DFT results

compound & space group & case & functional & remark & distance between the Zr-O neighbours that the load stretches most (at 5% tensile strain) [Å] & distance between the Zr-O neighbours that the load stretches most (at 7.5% tensile strain) [Å] & distance between the Zr-O neighbours that the load stretches most (at 10% tensile strain) [Å] & distance between the Zr-O neighbours that the load stretches most (at 12.5% tensile strain) [Å] & distance between the Zr-O neighbours that the load stretches most (at 15% tensile strain) [Å] & distance between the Zr-O neighbours that the load stretches most (at 17.5% tensile strain) [Å] \\
\hline
zirconia & No. 137 & tetragonal structure, in tension along [001], other stresses relaxed & DFT (r2SCAN) & past the first instability in r2SCAN & 2.496 & 2.548 & 2.600 & 2.652 & 2.706 & 2.759 \\